Relaxed structures from a DFT study of cleavage through a sheet of Bi on Co sites in the (0001) plane of Co (P63/mmc); 4.78 Bi per nm² or 1 per 4 primitive cells of the plane, neutral cell, cut between atomic planes 1.98 Å apart

They can include metastable forms, forms that only their symmetry keeps from distorting, and reference structures, such as a clean host or a free molecule. Many lattices were held, and may come from another functional. Learned potentials proposed many of the starting structures, and made any amorphous part.

A slab (1 Bi and 31 Co atoms, net moment 49.6 μB), relaxed in PBEsol with the first 8 atoms held:
32
Lattice="4.9146 0 0 2.4573 4.2562 0 0 0 26.4" pbc="T T F"
Co 1.228 0.71 12.203
Co 3.685 0.71 12.203
Co 2.457 2.838 12.203
Co 4.914 2.838 12.203
Co 2.457 1.419 14.188
Co 4.914 1.419 14.188
Co 3.685 3.547 14.188
Co 6.143 3.547 14.188
Co 2.457 1.419 6.286
Co 4.913 1.419 6.286
Co 3.685 3.547 6.287
Co 6.143 3.548 6.286
Co 1.228 0.71 8.217
Co 3.685 0.71 8.22
Co 2.456 2.838 8.217
Co 4.914 2.838 8.217
Co 2.458 1.418 10.23
Co 4.913 1.418 10.23
Co 3.685 3.547 10.228
Co 6.143 3.549 10.23
Co 3.685 0.71 16.146
Co 1.228 0.719 16.183
Co 2.449 2.833 16.183
Co 4.922 2.833 16.183
Co 2.479 1.406 18.161
Co 4.892 1.406 18.161
Co 3.685 3.547 18.151
Co 6.143 3.573 18.161
Co 1.228 0.712 20.071
Co 2.454 2.837 20.071
Co 4.916 2.837 20.071
Bi 3.685 0.71 21.249

A periodic cell of the crystal with a sheet of the guest (BiCo31, net moment 46.8 μB), relaxed in PBEsol with its height free:
{"group": "P-6m2", "cell": {"a": 4.915, "c": 16.2}, "sites": [["Bi", "1d", "1/3", "2/3", 0.5], ["Co", "1c", "1/3", "2/3", 0], ["Co", "2h", "1/3", "2/3", 0.2453], ["Co", "2i", "2/3", "1/3", 0.1221], ["Co", "2i", "2/3", "1/3", 0.3732], ["Co", "3j", 0.3333, 0.1666, 0], ["Co", "3k", 0.3325, 0.1662, 0.5], ["Co", "6n", 0.1624, 0.3249, 0.3644], ["Co", "6n", 0.1664, 0.3328, 0.1224], ["Co", "6n", 0.3348, 0.1674, 0.2452]]}
